interstitial H in non-crystalline In-W oxide of metal ratio In:W = 14:1, N = 156 atoms, sample 6 by DFT (r2SCAN) (remark: a learned potential made the glass; the activation energy is too high, to judge by measurements on In-Ga-Zn oxides) => long-range diffusion barrier relative to the most stable site, q = +1 1.51 eV
interstitial H in non-crystalline Sn-Zn oxide of metal ratio Sn:Zn = 1:1, N = 155 atoms, sample 1 by HSE06 (relaxed in HSE06) (remark: a learned potential made the glass; the activation energy is too high, to judge by measurements on In-Ga-Zn oxides) => long-range diffusion barrier relative to the most stable site, q = +1 1.49 eV
interstitial H in amorphous In-Ga-Zn oxide (In:Ga:Zn = 5:1:3), 168-atom sample no. 4 by DD-PBE0 (remark: a learned potential made the glass; the activation energy is too high, to judge by measurements) => long-range diffusion barrier relative to the most stable site, q = +1 1.20 eV
interstitial H in non-crystalline In-Ge oxide of metal ratio In:Ge = 5:1, N = 155 atoms, sample 3 by hybrid DFT (HSE06) (remark: a learned potential made the glass; the activation energy is too high, to judge by measurements on In-Ga-Zn oxides) => long-range diffusion barrier relative to the most stable site, q = +1 1.24 eV
interstitial hydrogen in amorphous indium gallium magnesium oxide (In:Ga:Mg = 1:1:1), mean over samples by HSE06 (relaxed in HSE06) (remark: a learned potential made the glass; the activation energy is too high, to judge by measurements on In-Ga-Zn oxides) => long-range diffusion barrier relative to the most stable site, q = +1 1.49 eV